## niobium sulfide (NbS) (P63/mmc), wurtzite starting geometry
LDA (VWN) results
average band velocity magnitude at E_F: 3.610 10⁵ m/s

## CrCoPt2 (P4/mmm), +1.5% biaxial strain in the (001) plane
MGGAC results
remark: doubtful
average band velocity magnitude at E_F: 2.971 10⁵ m/s

## YBi (Pm-3m), on the lattice of ScBi
HSE06 results
remark: doubtful
average band velocity magnitude at E_F: 4.131 10⁵ m/s

## intermetallic Ti3Sn (Pm-3m), shear strain of +1.12% between the [110] and [001] directions
OFR2 results
remark: doubtful
average band velocity magnitude at E_F: 1.847 10⁵ m/s

## intermetallic Ba2IrAu (R3m), +2.4% (0001) biaxial strain, out-of-plane dimension fixed
mTASK results
average band velocity magnitude at E_F: 2.260 10⁵ m/s

## PtCu3 (Pm-3m), -3% uniaxial strain along [110]
HSE06 results
remark: doubtful
average band velocity magnitude at E_F: 8.641 10⁵ m/s

## intermetallic IrCo3 (Pm-3m)
r2SCAN results
average band velocity magnitude at E_F: 4.056 10⁵ m/s
highest spin magnetic moment among all atomic sites: 2.080 μ_B

## intermetallic TaAg2 (Immm)
r2SCAN results
average band velocity magnitude at E_F: 5.179 10⁵ m/s
isotropic shear modulus μ (Hill approximation): 45.92 GPa
Young's modulus (Voigt–Reuss–Hill average): 125.6 GPa
Poisson's ratio (Voigt–Reuss–Hill average): 0.367
polycrystalline P-wave velocity: 4.123 km/s
polycrystalline transverse sound velocity: 1.889 km/s

## bismuth telluride (BiTe) (Fm-3m)
WC+SOC results
remark: doubtful
average band velocity magnitude at E_F: 10.89 10⁵ m/s

## lithium boride (LiB) (P63/mmc)
PBEsol results
remark: doubtful
average band velocity magnitude at E_F: 5.348 10⁵ m/s

## intermetallic ZrPdHg2 (P4/mmm)
LDA results
remark: doubtful
average band velocity magnitude at E_F: 3.861 10⁵ m/s

## strontium cobalt germanide (Sr2CoGe) (R3m), +1% axial strain in the [0001] direction
HSE06 results
remark: doubtful
average band velocity magnitude at E_F: 3.759 10⁵ m/s